According to rMS-RPBEl, the AuMg2BaSi(100) surface (space group I4mm) (t_film = 9.1 Å) has an electron work function of 2.97 eV.

At the DFT-r2SCAN level, Tl substituting for Pb (site 1 of 2) in Pb3O4 (space group Pbam) (16.7% Tl) (remark: doubtful) shows a unit-cell edge length a of 6.717 Å and a cell length b of 10.06 Å.

According to DFT-PBEsol, Sr3Ga2Al2 (space group C2/m) has a mean density of states in a window of roughly ±0.4 eV centred on EF of 0.643 states/eV per atom.

At the BLYP level, VMo4GeSi2 (space group I4/mcm) shows a mean density of states in a window of roughly ±0.4 eV centred on EF of 0.603 states/eV per atom.

At the PBE0 level, a neutral arsenic-on-phosphorus antisite (As_P) (site 3 of 4) in Al2PAs (space group R3m) (calculated in a cell of 48 atoms) shows a calculated maximum bandgap in the neighbourhood of the Fermi energy of 2.703 eV and a calculated E_LUMO − E_HOMO of 2.703 eV.

According to DFT-PBEsol, In4AsP3S8Se8 (space group C2) has an average volume per atom of 25.9 Å^3/atom.

At the DFT-HSE06 level, a rhodium dopant on a platinum site (Rh_Pt) in Pt4Zr2HfSb4 (space group Fmm2) (1 in every 12 substituted) shows a calculated maximum bandgap in the neighbourhood of the Fermi energy of 1.263 eV and a calculated E_LUMO − E_HOMO of 0.000 eV.

At the DFT-r2SCAN level, AuIrHf4Si4 (space group P4/m) shows an optical reflectivity at a wavelength of 589 nm of 49.19 %, a 589 nm refractive index of 3.538, a k at 589 nm of 2.695, a 193 nm refractive index of 2.189 and a k at 193 nm of 2.359.

According to r²SCAN+rVV10+SOC, a bismuth dopant on a tin site (Bi_Sn) in Sn2Rh (space group I4/mcm) (1 in every 16 substituted) has a mean density of states in a window of roughly ±0.4 eV centred on EF of 0.371 states/eV per atom.

At the DFT-r2SCAN level, Sn2SrCs2S4 (space group C2/m) shows a calculated Eg^dir of 1.274 eV.

According to DFT-HSE06, a silicon dopant on a bismuth site (Si_Bi) in Bi3Ba (space group Pm-3m) (1 in every 24 substituted) (remark: doubtful: it includes the strain energy of another functional's geometry) has a ΔE_sub of 1.63 eV.

At the DFT-PBEsol level, Mo2HfN3 (space group P6_322) shows a mean density of states in a window of roughly ±0.4 eV centred on EF of 0.399 states/eV per atom.